Calculated properties

## Ir [#225], in tension along [111], other stresses relaxed
RPBE results
remark: not checked against measurements; in r2SCAN an instability sets in before the peak
engineering tensile strain at peak stress: 17.5 %